{"compound": "EuPdSn", "space_group": "Pnma", "method": "r2SCAN meta-GGA", "shear modulus μ [GPa]": 25.9, "E [GPa]": 69.4, "Poisson's ratio": 0.34, "calculated density [g/cc]": 8.81, "modulus of hydrostatic compression [GPa]": 72.6, "elastic anisotropy index Aᵁ": 0.36}